compound & symmetry & case & theory & remark & result \\
\hline
TiAu2 & Immm & - & r²SCAN & - & enthalpy of formation -0.49 eV/atom \\
Hf$_{2}$Ti$_{6}$MnB$_{18}$ & No. 166 & - & r²SCAN & - & D$_{calc}$ 6.22 g/cc; formation energy ΔE$_{cp}$ relative to the most competing phases 41 meV/atom; atomization energy per atom 6.74 eV/atom; electronic DOS g(E$_{F}$) 0.13 per eV per atom \\
Ba2Sb2Te3 & R-3m & (11-20) surface & r2SCAN+rVV10 & - & surface energy γ 0.43 J m-2 \\
NiPd$_{5}$ & No. 187 & double counting: fixed, bands: pbesol, kelvin: 600 & PBEsol+DMFT at 600 K with a fixed double counting & - & magnetic-ion character at the poorer band edge in DMFT, set to 0 if gapless or if a wide band determines the gap 0.00 % \\
Zn2Ge5(NH2)4S10 & I-4 & (101) surface & r²SCAN & may be polar & surface energy γ 0.21 J m-2 \\
Zr$_{2}$Zn$_{2}$Sn & No. 189 & - & r²SCAN & - & D$_{calc}$ 7.58 g/cc; formation energy ΔE$_{cp}$ relative to the most competing phases 50 meV/atom; atomization energy per atom 3.95 eV/atom; electronic DOS g(E$_{F}$) 0.60 per eV per atom \\
CoAuO$_{2}$ & No. 194 & - & derived from the RPA on the volume (on r2SCAN's orbitals) & - & RPA mass density 10.77 g/cc \\
CoSiTe$_{4}$ & No. 12 & - & r2SCAN+rVV10 & - & V/N 30.0 Å³/atom \\